At the HSE level, monoclinic Ga3Ni2Ca3(010) (C2/m) (slab thickness = 10.2 Å) shows a calculated band gap of 0.00 eV.
At the HSE level, rhombohedral Ga6Cu8Ni (R-3) shows a calculated band gap of 0.00 eV.
According to HSE, hexagonal Co5Mo (P-62m) has a calculated band gap of 0.00 eV.
At the GGA-PBEsol level, tetragonal Bi2Ca2KCs (P4mm) shows a calculated band gap of 0.99 eV.
According to HSE, monoclinic PdCoY4(010) (C2/c) (slab thickness = 13.1 Å) has a calculated band gap of 0.00 eV.
According to HSE, the (001) surface of CaFeGe2O6 (C2/c) (7.8 Å film) has a calculated band gap of 2.46 eV.
At the HSE level, monoclinic PbCGe2Si6 (Cm) shows a calculated band gap of 0.00 eV.
According to HSE, a (11-20) film of LaRhGe (about 8 Å thick (on the ordered crystal's own axes), with Si for the outermost Ge) has a calculated band gap of 0.00 eV.
According to DFT-LDA, monoclinic Y4CTe2(001) (C2/m) (slab thickness = 21.8 Å) has a calculated band gap of 0.00 eV.
According to HSE, orthorhombic CuNi(100) (Pnma) (slab thickness = 3.5 Å) has a calculated band gap of 0.00 eV.
At the SCAN+rVV10 level, tetragonal Ir5MoV4(101) (P4/mmm) (slab thickness = 10.8 Å) shows a calculated band gap of 0.00 eV.
According to HSE, monoclinic Cu6PdPt5(001) (P2/m) (slab thickness = 19.5 Å) has a calculated band gap of 0.00 eV.